DFT results

Compound & Space group & Case & Functional & Result \\
\hline
TaFeGe & P6$_3$mc, No. 186 & (11-20)-oriented surface, slab thickness = 8.1 Å & HSEsol & density of states within about 0.2 eV of the Fermi energy 0.307 states/eV per atom; spin polarization ratio near the Fermi energy -37.37 %; largest local spin magnetic moment μ$_{spin}$ 3.210 μB \\
AsS & P2$_1$2$_1$2$_1$, No. 19 & P-for-S substitution (site 1 of 2), sublattice concentration 1/16 & rVV10 & M$_{tot}$ per cell 1 μB; largest local spin magnetic moment μ$_{spin}$ 0.384 μB \\